a-In-Ga-O (cation ratio In:Ga = 3:1), O atom (bonded to 3 In and 1 Ga; 3.06 Å from the defect) at an O vacancy holding one H (charge -1; as H on metal; the missing O was bonded to 1 In and 2 Ga; nearest metals Ga at 1.7 Å, Ga at 1.9 Å, In at 2.0 Å, In at 3.2 Å and Ga at 3.2 Å)
functional: HSE06 on r2SCAN geometries
remark: such values missed their lab check; a learned potential made the glass; it may ionize in a larger cell; metals trap two of the electrons, and in HSE06 such forms are almost never as stable as charge +1
electric quadrupole coupling constant C_Q of the O-17 nucleus: 2.99 MHz

TaN(10-11) surface reaction Ta(NH2)F3* → Ta(NH2)F2* + F* (ε phase, N-terminated slab)
functional: RPBE//rev-vdW-DF2
activation barrier relative to the adsorbed reactant: 0.35 eV

freestanding (101)-oriented monoclinic ZrO2 (P21/c) thin film with a thickness of 5 cation layers, adsorbate-free
functional: r2SCAN+rVV10
remark: not checked against measurements
average bond length in cation layer 1 from the surface (averaged over both surfaces): 2.038 Å
average bond length in cation layer 2 from the surface (averaged over both surfaces): 2.117 Å
average bond length in cation layer 3 from the surface (averaged over both surfaces): 2.147 Å

dissociation of adsorbed MoF6 into MoF5* and F* on Si-terminated Mo3Si(110)
functional: r2SCAN+rVV10//rev-vdW-DF2
remark: the same calculation in rev-vdW-DF2 missed its lab check; the barrier may be too low, as DFT didn't follow the whole path
activation barrier relative to the adsorbed reactant: 0.92 eV
transition-state energy relative to the gas-phase reactant: -1.67 eV